formula  space group  functional  remark  energy of formation [eV/atom]  observed
orthorhombic IrMo₂  Cmcm  r²SCAN  doubtful: it includes the strain energy of another functional's geometry  -0.06  -
tetragonal CrFe₂Ta₄Ti  P4/mmm  rMS-RPBEl  doubtful: it includes the strain energy of another functional's geometry  -0.10  -
hexagonal Al₃Co₂W₃  P6̄2m  GGA-PBEsol  -  0.00  -
trigonal S₈TiVZr₂  P3̄m1  DFT-LDA  -  -1.61  -
triclinic C₇H₇NO₃Te  P1̄  r²SCAN+rVV10  -  -0.11  -
hexagonal Au₂CdGa  P6₃/mmc  r²SCAN  -  -0.20  -
hexagonal Al₃CoHf₃PdPt  P6̄  DFT-LDA  doubtful: it includes the strain energy of another functional's geometry  -0.81  -
GeBi2Sb2S7  P-3m1  r²SCAN  doubtful: it includes the strain energy of another functional's geometry  -0.28  -
rhombohedral Gd₆O₁₂U  -  r²SCAN  -  -3.79  -
monoclinic AlGa₃N₄  Cm  DFT-LDA  -  -1.05  -
rhombohedral AlInS₂  R3̄m  SCAN+rVV10  -  -0.92  -
CdIn2SiO6  R3  MACE-MPA-0 (machine-learned potential)  -  -1.84  -
tetragonal Ba₄Ga₂GeIr₄Si  I4mm  HSE  -  -0.66  -
tetragonal AlIn₅Zr₄  P4/mmm  DFT-LDA  doubtful: it includes the strain energy of another functional's geometry  -0.27  -
rhombohedral C₃HfNbTa₂  R3m  PET-OMat-S (machine-learned potential)  -  -0.65  -
rhombohedral Hf₆NO  R3̄  TM  doubtful: it includes the strain energy of another functional's geometry  -1.24  -
hexagonal stannous telluride  P6₃/mmc  PBEsol+SOC  doubtful: it includes the strain energy of another functional's geometry  -0.22  SnTe (NaCl structure (B1), Fm-3m): formation enthalpy = -61.2 kJ/mol (298 K)
cubic CoH₆Rb₃  Fm3̄m  AM05  -  -0.28  -
orthorhombic Ba₂CdZn  Imm2  r²SCAN  -  -0.20  -
GaB4NP4  R3m  GGA-PBEsol  -  -0.11  -
tetragonal Hg₂MgS₂Se  I4mm  vdW-DF3-opt2  -  -0.53  -
OsF2I2  Cmmm  DFT-LDA  doubtful: it includes the strain energy of another functional's geometry  -1.09  -
cubic HfO₆Pb₂Sr  F4̄3m  MACE-MPA-0 (machine-learned potential)  -  -2.25  -
AlInTa2O8  Cm  r²SCAN  -  -2.87  -
tetragonal HgMn₂S₂Te  I4̄m2  PET-OMat-S (machine-learned potential)  not the ground state  -0.24  -
cubic Ag₃Ge  Pm3̄m  HSE  -  0.12  -
monoclinic BaCaO₈Y₂  Cm  GGA-PBEsol  -  -2.43  -
rhombohedral Cd₄Hg₃Se₃Te₄  R3m  GGA-PBEsol  -  -0.33  -
Mg2Cd3AuCu2  C222  AM05  doubtful: it includes the strain energy of another functional's geometry  -0.10  -
tetragonal Ca₅SnTl₄  P4/mmm  MACE-MPA-0 (machine-learned potential)  -  -0.48  -
rhombohedral MnPt₇  R3̄m  PET-OMat-S (machine-learned potential)  -  -0.19  -
orthorhombic AlPbZnZr  Pmmm  PET-OMat-S (machine-learned potential)  -  -0.12  -